First-principles data

LDA predicts that MgCo2Pb (space group P4/mmm) has an elastic stiffness coefficient c13 of 113.5 GPa, an elastic stiffness coefficient c33 of 183.0 GPa, an elastic stiffness coefficient c44 of 82.19 GPa, a polycrystalline Poisson's ratio ν (Hill average) of 0.291, an aggregate compressional wave velocity VP of 4.696 km/s and a vt (polycrystal) of 2.550 km/s. r²SCAN gives yttrium niobate (YNbO4) (space group I41/amd) an elastic stiffness coefficient c13 of 86.16 GPa, an elastic stiffness coefficient c33 of 271.7 GPa, an elastic stiffness coefficient c44 of 33.42 GPa, a polycrystalline Poisson's ratio ν (Hill average) of 0.352, an aggregate compressional wave velocity VP of 6.497 km/s and a vt (polycrystal) of 3.101 km/s. r²SCAN predicts that MgSc2SiS6 (space group R-3) has an elastic stiffness coefficient c13 of 44.15 GPa, an elastic stiffness coefficient c33 of 137.3 GPa, an elastic stiffness coefficient c44 of 34.29 GPa, a polycrystalline Poisson's ratio ν (Hill average) of 0.282, an aggregate compressional wave velocity VP of 6.451 km/s and a vt (polycrystal) of 3.554 km/s. PBEsol gives Ti2SiCrC4 (space group P3m1) an elastic stiffness coefficient c13 of 127.5 GPa, an elastic stiffness coefficient c33 of 298.5 GPa, an elastic stiffness coefficient c44 of 37.88 GPa, a largest single-site spin moment (m_max) of 1.416 Bohr magnetons, a polycrystalline Poisson's ratio ν (Hill average) of 0.356 and an aggregate compressional wave velocity VP of 8.124 km/s. r²SCAN+D3(BJ) gives C5P4 (space group R3c) an elastic stiffness coefficient c13 of 2.82 GPa, an elastic stiffness coefficient c33 of 16.88 GPa, an elastic stiffness coefficient c44 of 4.89 GPa and a polycrystalline Poisson's ratio ν (Hill average) of 0.256. HSE06+D3(BJ) gives 3R-niobium disulfide an elastic stiffness coefficient c13 of 9.53 GPa, an elastic stiffness coefficient c33 of 75.82 GPa, an elastic stiffness coefficient c44 of 18.74 GPa and a polycrystalline Poisson's ratio ν (Hill average) of 0.240. r²SCAN gives LuGaB2O6 (space group R-3) an elastic stiffness coefficient c13 of 115.6 GPa, an elastic stiffness coefficient c33 of 227.4 GPa, an elastic stiffness coefficient c44 of 80.95 GPa, a polycrystalline Poisson's ratio ν (Hill average) of 0.297, an aggregate compressional wave velocity VP of 7.018 km/s and a vt (polycrystal) of 3.773 km/s. rVV10 predicts that Fe3SnTe2 (space group P63/mmc) has an elastic stiffness coefficient c13 of 12.10 GPa, an elastic stiffness coefficient c33 of 52.04 GPa, an elastic stiffness coefficient c44 of 13.88 GPa, a largest single-site spin moment (m_max) of 2.596 Bohr magnetons and a polycrystalline Poisson's ratio ν (Hill average) of 0.312. PBEsol gives MgPb3Sn2Te6 (space group P3m1) an elastic stiffness coefficient c13 of 35.80 GPa, an elastic stiffness coefficient c33 of 68.36 GPa, an elastic stiffness coefficient c44 of 39.14 GPa, a polycrystalline Poisson's ratio ν (Hill average) of 0.264, an aggregate compressional wave velocity VP of 3.344 km/s and a vt (polycrystal) of 1.893 km/s. rev-vdW-DF2 predicts that 1T-Sc2CCl2 (space group P-3m1) has an elastic stiffness coefficient c13 of 11.19 GPa, an elastic stiffness coefficient c33 of 48.23 GPa, an elastic stiffness coefficient c44 of 7.61 GPa and a polycrystalline Poisson's ratio ν (Hill average) of 0.265. HSE06 gives BeCo2Si (space group P4/mmm) an elastic stiffness coefficient c13 of 137.4 GPa, an elastic stiffness coefficient c33 of 458.3 GPa, an elastic stiffness coefficient c44 of 163.4 GPa, a polycrystalline Poisson's ratio ν (Hill average) of 0.241, an aggregate compressional wave velocity VP of 8.071 km/s and a vt (polycrystal) of 4.714 km/s. r²SCAN gives ordered Pb2MgSe2.5Te0.5 (space group P-3m1) an elastic stiffness coefficient c13 of 38.56 GPa, an elastic stiffness coefficient c33 of 87.27 GPa, an elastic stiffness coefficient c44 of 38.86 GPa, a polycrystalline Poisson's ratio ν (Hill average) of 0.270, an aggregate compressional wave velocity VP of 3.607 km/s and a vt (polycrystal) of 2.026 km/s. PBEsol predicts that TaFeAs (space group P-62m) has an elastic stiffness coefficient c13 of 186.4 GPa, an elastic stiffness coefficient c33 of 348.7 GPa, an elastic stiffness coefficient c44 of 106.9 GPa, a largest single-site spin moment (m_max) of 0.467 Bohr magnetons, a polycrystalline Poisson's ratio ν (Hill average) of 0.320 and an aggregate compressional wave velocity VP of 5.429 km/s. PBEsol gives tetragonal Sr2CoOsO6 an elastic stiffness coefficient c13 of 142.7 GPa, an elastic stiffness coefficient c33 of 222.1 GPa, an elastic stiffness coefficient c44 of 13.51 GPa, a largest single-site spin moment (m_max) of 2.579 Bohr magnetons, a polycrystalline Poisson's ratio ν (Hill average) of 0.410 and an aggregate compressional wave velocity VP of 5.237 km/s. r²SCAN predicts that Ti2InGe (space group P4/mmm) has an elastic stiffness coefficient c13 of 73.61 GPa, an elastic stiffness coefficient c33 of 200.6 GPa, an elastic stiffness coefficient c44 of 64.17 GPa, a polycrystalline Poisson's ratio ν (Hill average) of 0.347, an aggregate compressional wave velocity VP of 4.958 km/s and a vt (polycrystal) of 2.398 km/s. HSE06 predicts that HfTiNbSn (space group P4mm) has an elastic stiffness coefficient c13 of 95.55 GPa, an elastic stiffness coefficient c33 of 203.1 GPa, an elastic stiffness coefficient c44 of 79.02 GPa, a polycrystalline Poisson's ratio ν (Hill average) of 0.308, an aggregate compressional wave velocity VP of 4.733 km/s and a vt (polycrystal) of 2.495 km/s. r²SCAN predicts that Be3Cd3SeTe5 (space group P3m1) has an elastic stiffness coefficient c13 of 29.64 GPa, an elastic stiffness coefficient c33 of 115.4 GPa, an elastic stiffness coefficient c44 of 16.30 GPa, a polycrystalline Poisson's ratio ν (Hill average) of 0.310, an aggregate compressional wave velocity VP of 3.782 km/s and a vt (polycrystal) of 1.986 km/s. PBEsol gives BeHgZn2Se4 (space group R3m) an elastic stiffness coefficient c13 of 41.46 GPa, an elastic stiffness coefficient c33 of 126.9 GPa, an elastic stiffness coefficient c44 of 22.01 GPa, a polycrystalline Poisson's ratio ν (Hill average) of 0.323, an aggregate compressional wave velocity VP of 3.978 km/s and a vt (polycrystal) of 2.036 km/s. r²SCAN predicts that ordered Si0.5Sn0.5 (space group I-4) has an elastic stiffness coefficient c13 of 43.21 GPa, an elastic stiffness coefficient c33 of 107.1 GPa, an elastic stiffness coefficient c44 of 52.09 GPa, a polycrystalline Poisson's ratio ν (Hill average) of 0.229, an empirical Vickers hardness estimate of 6.418 GPa and an aggregate compressional wave velocity VP of 5.159 km/s. PBEsol predicts that ScTiP2 (space group R-3m) (on the lattice of ScHfP2) has an elastic stiffness coefficient c13 of 58.16 GPa, an elastic stiffness coefficient c33 of 159.0 GPa, an elastic stiffness coefficient c44 of 78.75 GPa, a polycrystalline Poisson's ratio ν (Hill average) of 0.213, an aggregate compressional wave velocity VP of 6.989 km/s and a vt (polycrystal) of 4.218 km/s. PBEsol gives KCuC2 (space group P4/mmm) an elastic stiffness coefficient c13 of 1.17 GPa, an elastic stiffness coefficient c33 of 359.7 GPa, an elastic stiffness coefficient c44 of 2.13 GPa, a median energy of optical transitions of 4.042 eV and a polycrystalline Poisson's ratio ν (Hill average) of 0.289. GAM predicts that Mg3STe2 (space group P3m1) has an elastic stiffness coefficient c13 of 22.95 GPa, an elastic stiffness coefficient c33 of 63.48 GPa, an elastic stiffness coefficient c44 of 13.28 GPa, a polycrystalline Poisson's ratio ν (Hill average) of 0.316, an aggregate compressional wave velocity VP of 4.156 km/s and a vt (polycrystal) of 2.158 km/s. r²SCAN gives TaPtNi2 (space group P4/mmm) an elastic stiffness coefficient c13 of 215.0 GPa, an elastic stiffness coefficient c33 of 301.2 GPa, an elastic stiffness coefficient c44 of 129.2 GPa, a polycrystalline Poisson's ratio ν (Hill average) of 0.390, an aggregate compressional wave velocity VP of 4.662 km/s and a vt (polycrystal) of 1.979 km/s. r²SCAN predicts that Al5MoRh4 (space group P4/mmm) has an elastic stiffness coefficient c13 of 154.7 GPa, an elastic stiffness coefficient c33 of 301.1 GPa, an elastic stiffness coefficient c44 of 125.8 GPa, a largest single-site spin moment (m_max) of 0.671 Bohr magnetons, a polycrystalline Poisson's ratio ν (Hill average) of 0.289 and an aggregate compressional wave velocity VP of 6.586 km/s.